With r²SCAN, against HSE06's band edges, we obtain for interstitial Cl in Sc2GaAlO6 [P21/c] a defect's donor level, below the conduction-band bottom of 3.40 eV and a defect's acceptor level, above the valence-band top of 3.27 eV.

Calculations on Rh3SbTe2 [Cmcm] with r²SCAN+rVV10 yield a bulk modulus of 142 GPa.

With DFT (LDA), we obtain for Lu3Ir4Si4 [Immm] a bulk modulus of 198 GPa.

With DFT (r2SCAN), we obtain for Ni13Pd3B [R-3m] a computed band gap of 0.0 eV.

With DFT (r2SCAN), we obtain for TaNbIr [I4mm] a magnetic moment of 0.0 μB per atom.

With r²SCAN+rVV10, we obtain for the Sr4Bi2O (101) surface [I4mm] a surface energy of 0.8 J/m².

Calculations on Cu2WTe2Se2 [Fmm2] with DFT (r2SCAN) yield a formation energy of -0.2 eV per atom.

Calculations on WSi2N4 [P-6m2] with hybrid DFT (HSE06) yield a computed band gap of 2.5 eV.

With r²SCAN+rVV10, we obtain for the (0001) surface of CsCu8 [P-3m1] a surface energy of 0.1 J/m².

With DFT (r2SCAN), we obtain for TiW2Si3O14 [C2] a volume of 16 Å³ per atom.

With HSE06+D3, we obtain for PtRuP8F24 [R3m] a computed band gap with spin-orbit coupling of 2.26 eV, a density of 3.05 g/cm³ and an energy above competing phases of 92 meV/atom.

Calculations on ScTiRh2SbTe [P-4m2] with DFT (r2SCAN) yield a magnetic moment of 0.0 μB per atom.

Calculations on LiAgZnSiO4 [Pc] with hybrid DFT (HSE06) yield a computed band gap of 3.1 eV.

Calculations on Ba2WO2N2 [P21/c] with hybrid DFT (HSE06) yield a computed band gap of 4.1 eV.

Calculations on Ag2Co2O7 [Fd-3m] with DFT (r2SCAN) yield a bulk modulus of 200 GPa.

Calculations on BaIrSb2 [Cmcm] with r²SCAN+rVV10 yield a formation energy of -0.8 eV per atom.